{"formula": "diamond cubic Si", "case": "complex of a single vacancy and a substitutional germanium atom (VSi–GeSi), net spin moment: 0 μB for charge +2, 1 μB for charge +1", "xc": "DD-r2SCAN", "remark": "such barriers missed their lab check, and real ones can be far lower", "classical hole trapping barrier from configuration-coordinate potential energy curves, defect charge +1 before capture [eV]": 0.01, "ΔEb for h⁺ capture (Marcus), initial charge state +1 [eV]": 0.01}
{"formula": "wurtzite GaN", "sg": "P63mc", "case": "interstitial W, net spin 2 μB at charge +2 and 1 μB at charge +1, in a metastable form at charge +1", "xc": "hybrid DFT (HSE06)", "remark": "such barriers missed their lab check, and real ones can be far lower", "classical e⁻ capture barrier (CCD curve crossing, q_initial = +2) [eV]": 0.01, "nonradiative electron capture barrier in the Marcus approximation, charge state +2 before capture [eV]": 0.01, "ΔEb for h⁺ capture (Marcus), initial charge state +1 [eV]": 2.30}
{"formula": "monoclinic HfO2", "case": "gold-for-hafnium substitution (AuHf), spin-polarized, total moment 0 μB at charge state +1 and 1 μB at charge state 0, not the lowest-energy structure but a metastable one at charge state 0", "xc": "DD-r2SCAN", "remark": "one charge is never the lowest (negative U); the host also self-traps holes; such barriers missed their lab check, and real ones can be far lower", "classical hole trapping barrier from configuration-coordinate potential energy curves, defect charge 0 before capture [eV]": 0.12, "ΔEb for h⁺ capture (Marcus), initial charge state 0 [eV]": 0.09}
{"formula": "4H-SiC", "sg": "P6_3mc", "case": "titanium interstitial defect (Ti_i), net spin moment: 2 μB for charge +2, 3 μB for charge +1", "xc": "HISS", "remark": "such barriers missed their lab check, and real ones can be far lower", "classical e⁻ capture barrier (CCD curve crossing, q_initial = +2) [eV]": 1.00, "nonradiative electron capture barrier in the Marcus approximation, charge state +2 before capture [eV]": 0.77, "classical hole trapping barrier from configuration-coordinate potential energy curves, defect charge +1 before capture [eV]": 2.37}